Calculated properties

We ran r2SCAN meta-GGA on Bi_Si in iridium monosilicide (Pnma) (rich limits from the elemental reference phases or the onset of spontaneous vacancy formation, neglecting secondary compound phases) (remark: not checked against measurements) and found that its solution energy of Bi under Ir-rich conditions, relative to bulk Bi is 1.43 eV and its solution energy of Bi under Si-rich conditions, relative to bulk Bi is 2.89 eV.
We ran r2SCAN+rVV10 on polar orthorhombic (Pca21) HfO2 with C on 1.56% of the anion sites and compensating vacancies on 1.56% of the O sites (fully relaxed (zero stress), Hf32CO62 supercell, single ferroelectric domain, Voigt axes 1 ∥ long lattice vector and 3 ∥ P counted from fluorite) (remark: not checked against measurements) and found that its elastic stiffness constant C11 is 393 GPa, its elastic stiffness constant C22 is 427 GPa, its elastic stiffness constant C33 is 424 GPa, its elastic stiffness constant C23 is 141 GPa, its elastic stiffness constant C13 is 121 GPa and its elastic stiffness constant C12 is 154 GPa.
When MeOH adsorbed on hydroxylated α-Al2O3(0001), with 5.1 terminal OH and 5.1 bridging OH per nm² (non-dissociative adsorption, θ = 0.73 nm⁻²) is calculated with rev-vdW-DF2//r2SCAN+rVV10 (remark: not checked against measurements; a bond of the surface opens), the E_ads (negative for stable adsorption) is -0.98 eV.
We ran PBE0-D3(BJ)//ωB97X-D3(BJ) on gaseous P(NH2)(NHtBu)2 (name: aminobis(tert-butylamino)phosphine) (remark: not checked against measurements) and found that its vertical ionization potential is 7.63 eV and its AIE is 6.59 eV.
When the (Sc_Zr + F_O) complex in monoclinic zirconia (P2_1/c) (charge +1, spin 1/2, on the O site with 3 Zr at a mean 2.09 Å, about C1 symmetry, nucleus: O with 3 Zr at 2.06 to 2.15 Å, 2.72 Å from the atom with the most spin) is calculated with HSE06 hybrid DFT, the p-orbital spin population in the atom's PAW sphere is 0.034 electrons.
When the pre-reactive complex for the protonolysis reaction B(CH3)3 + N2H4 → B(CH3)2(NHNH2) + CH4 in the gas phase (in the singlet electronic state) is calculated with ωB97X-D3(BJ), the molar entropy at 298 K and 1 bar referenced to the isolated reactants is -180.0 J/(mol K) and the Hirshfeld charge of the first reactant fragment is -0.39 e.
When Hg_Ge in rutile germanium dioxide (P4_2/mnm) (most stable geometry for each charge state) is calculated with r2SCAN meta-GGA (remark: the supercell may bias an open shell's anisotropy; not checked against measurements), the min eig(Pij), elastic dipole tensor, q = -1, EF − E_VBM = 0 (positive for expansion) is 16.4 eV, the elastic dipole P_mid (intermediate eigenvalue, positive for outward expansion of the crystal), charge -1, EF = VBM is 27.7 eV and the highest principal component of the elastic dipole tensor, P_max (charge state -1, Fermi level at the valence band maximum, positive for expansion of the host) is 32.8 eV.
When Ba_Zn in zinc oxide (charge state 0, defect concentration 1×10²⁰ cm⁻³, orientational average) is calculated with HSE06 (partly with r2SCAN force constants) + T-matrix and Boltzmann transport (remark: the same calculation in r2SCAN missed its lab check; may not be converged in the phonon mesh), the phonon thermal conductivity at 300 K with the defect's mass mismatch but unchanged force constants is 41.3 W m-1 K-1 and the κL (300 K, defect IFC perturbation only) is 31.7 W m-1 K-1.
When a Zn atom (with a share of the trapped electrons; neighbours O at 2.02, 2.02 and 2.07 Å; nearest metal Ga at 2.44 Å; 1.59 Å from the defect) at an O vacancy (charge 0; the missing O was bonded to 1 Ga and 3 Zn; nearest metals Ga at 1.5 Å, Zn at 1.6 Å, Zn at 2.7 Å, Zn at 2.8 Å and Zn at 3.1 Å) in amorphous Ga-Zn oxide (Ga:Zn = 1:5) is calculated with LAK ΔSCF on r2SCAN geometries (remark: not checked against measurements; a learned potential made the glass), the Zn 2p XPS binding energy shift vs. the mean over Zn atoms in the defect-free film is -0.44 eV.
We ran HSE06+D3(BJ) on O_i near the a-Al2O3/1L-MoS2 interface (5.5 Å into the amorphous Al2O3 from interface 1, bonded to 2 Al + 1 O at charge +1, bonded to 3 Al at charge -2, Fermi level at the VBM of monolayer MoS2, against O2 molecules) (remark: one site in one model; its depth differs with its charge; not checked against measurements) and found that its E_form(q = -1) is 1.59 eV.
When the (Cr_i + In_Si) complex in silicon (charge 0, spin 5/2, about C3v symmetry, nucleus: Si with 4 Si at 2.35 to 2.42 Å and 1 Cr at 2.74 Å, 2.74 Å from the atom with the most spin, mean of 3 alike) is calculated with HSE06 hybrid DFT (remark: the isotropic part lacks core polarization), the isotropic part of the ²⁹Si hyperfine tensor is 2.88 MHz and the silicon-29 dipolar hyperfine coupling constant (A∥ − A_iso)/2 is -1.40 MHz.
We ran harmonic transition-state theory on optB88-vdW//rev-vdW-DF2 on the reaction HfH(NH2)(Cp)* → Hf(NH2)(Cp)* + H* on Hf/N-terminated HfN(100) (remark: the same calculation in rev-vdW-DF2 missed its lab check on barriers) and found that its log10 of the forward rate constant in s⁻¹ at 200 °C is 3.0, its log10 of the forward rate constant in s⁻¹ at 300 °C is 4.8, its log10 of the forward rate constant in s⁻¹ at 400 °C is 6.1 and its log10 of the reverse rate constant in s⁻¹ at 300 °C, per site at unit coverages is 9.1.
We ran RPBE on the Mo monomer at an A step (square microfacet) on Zr(0001) (remark: the same calculation in r2SCAN+rVV10 missed its lab check on barriers; the slab's magnetism may be an artefact) and found that its diffusion barrier for hopping along the lower step edge is 0.861 eV and its activation energy for step descent via the exchange mechanism, starting at the upper edge is 0.082 eV.
We ran harmonic transition-state theory on optB88-vdW//rev-vdW-DF2 on MoO2F2* dissociation to MoOF2* + O* on CH3/Mo(110) with 7.1 CH3 species/nm² (A = 1.12 nm²) (remark: the same calculation in rev-vdW-DF2 missed its lab check on clean surfaces' barriers; may be too fast, as any rise to the separated fragments isn't counted) and found that its log10 of the forward rate constant in s⁻¹ at 200 °C is 5.2, its log10 of the forward rate constant in s⁻¹ at 300 °C is 6.6, its log10 of the forward rate constant in s⁻¹ at 400 °C is 7.6 and its log10(reaction probability per collision from the gas) at 300 °C, site blocking by the layer ignored is 0.0.
We ran LAK on r2SCAN geometries on an In atom (bonded to 6 O; 3.81 Å from the defect) at an O vacancy (charge +2; the missing O was bonded to 3 In and 1 Zn; nearest metals In at 2.2 Å, Zn at 2.4 Å, In at 2.4 Å, In at 2.5 Å and Zn at 2.8 Å) in a-InGaZnO (In:Ga:Zn = 2:1:3) (remark: such values missed their lab check, which had only other elements; a learned potential made the glass) and found that its ¹¹⁵In quadrupole coupling C_Q (eQV_zz/h) is -106 MHz.
We ran RPBE ΔSCF on r2SCAN+rVV10 geometries on an N atom (in NH2; bonded to 2 H, and to Ti of the surface) of the adsorbed product of the step NH3 → NH2* + H* (NH3 dissociates at a bond to H) on bare (100) face of TiN (adsorbed at an areal density of 0.86/nm²) (remark: not checked against measurements; the program warned about the relaxation's electronic state; the product may have lower forms) and found that its work-function-corrected N 1s binding energy shift vs. N with 3 bonded H neighbours in NH3 vapour (Φ of the adsorbate-free surface added) is -5.56 eV.